r²SCAN+rVV10 gives wurtzite AlN co-doped with Zn (16.7% of cation sites) and Si (16.7% of cation sites) ((0001) growth plane, -1% biaxial strain, disorder represented by a single quasi-random Al32Zn8Si8N48 supercell) (remark: the same calculation in HSE06 missed its lab check) a calculated electronic band gap (counting any defect levels) of 3.12 eV.